First-principles data

At the transition-state theory on rev-vdW-DF2//r²SCAN+rVV10 (no better than guessing on published processes) level, the initial uptake of tetrakis(dimethylamido)hafnium after the inhibitor benzotriazole (100 Pa; a full layer wherever it stays) on clean W(110) vs. a-Si3N4 bearing 4.3 NH2/nm² and 4.3 NH/nm² (P_prec = 10 Pa) (remark: this method missed its lab check on sticking probabilities; first steps on ideal surfaces, not a film's selectivity; one patch of a glass that a learned potential made; the limits are for a further step that takes 1 s or no time; the slab has a lower form; this approach missed its lab check on selectivity; uptake on Si3N4 may be too low; uptake on W(110) may be too high) shows a minimum log10 ratio of the uptake rate on W(110) to that on Si3N4 at 150 °C of 41.7, a minimum log10 ratio of the uptake rate on W(110) to that on Si3N4 at 250 °C of 33.7, a minimum log10 ratio of the uptake rate on W(110) to that on Si3N4 at 350 °C of 28.3, a log10(uptake rate on W(110) / uptake rate on Si3N4) at 150 °C, upper limit of 52.6, a log10(uptake rate on W(110) / uptake rate on Si3N4) at 250 °C, upper limit of 42.5 and a log10(uptake rate on W(110) / uptake rate on Si3N4) at 350 °C, upper limit of 35.7.